Simulation summary

formula, space group, case, method, ⟨δ⟩ relative to CaSnO3 or SnO2 [mm/s]
rhombohedral AuSn2SeS3, "R-3m, rhombohedral", 119Sn Mössbauer parameters, r²SCAN+rVV10, 2.07
SrSn4Se6, P1, 119Sn Mössbauer spectrum, r²SCAN+rVV10, 2.91